PET-OMat-S (machine-learned potential) run on gallium aluminum nitride (GaAl3N4) in #12, at a pressure of 4 GPa finished: directionally averaged lattice thermal conductivity κL at 300 K = 22.13 W/(m K), average lattice thermal conductivity of the isotopically pure crystal at 300 K = 22.27 W/(m K)
HISS+SOC run on SnGe7Si4 in #1, biaxial ε∥ = -1.6%, (001) plane finished: calculated smallest direct gap = 1.486 eV, ΔE vs. the undeformed cell = 7.604 meV atom⁻¹, ⟨σ∥⟩ (tension positive) = -3.503 GPa